Calculations on an O atom (neighbours Ga at 1.85 Å (which has 5 O), Zn at 1.97 Å (4 O), Zn at 2.02 Å (4 O), In at 2.25 Å (4 O); 2.87 Å from the defect) at an O vacancy (charge 0; the missing O was bonded to 2 In and 1 Ga; nearest metals In at 1.5 Å, In at 1.6 Å, Ga at 2.9 Å, Ga at 3.1 Å and In at 3.4 Å) in amorphous In-Ga-Zn-O (In:Ga:Zn = 3:1:2) with r2SCAN with half a core hole (remark: such values missed their lab check; a learned potential made the glass; it may ionize in a larger cell; includes a lasting rearrangement of the glass) yield an O K-edge NEXAFS onset shift referenced to the same atom without the defect of -0.87 eV and a shift of the intensity-weighted mean energy of the O K-edge absorption vs. the same atom with the defect absent of -0.10 eV. Calculations on the reaction [C6H4N3]* + Ru(tmm)(CO)3 → [C6H4N3]Ru(tmm)(CO)2* + CO (Ru(tmm)(CO)3 = tricarbonyl(trimethylenemethane)ruthenium) at a full inhibitor layer of benzotriazole (bound by benzotriazole + NH2* → C6H4N3* + NH3; 3.4 per nm²), less one molecule per cell, on NH$_2$/NH-terminated amorphous Si$_3$N$_4$ (4.3 NH$_2$/nm², 4.3 NH/nm²) (1.16 nm² supercell, gas pressure 10 Pa) with transition-state theory on optB88-vdW//r2SCAN+rVV10 (remark: not checked against measurements; from a constrained structure, not a true saddle; its edge-sharing tetrahedra may be unusually reactive; one patch of a glass that a learned potential made; the slab has a lower form; with estimated vibrations) yield a log k (base 10, k in s⁻¹) for the surface reaction from the adsorbed state at 250 °C of -4.3.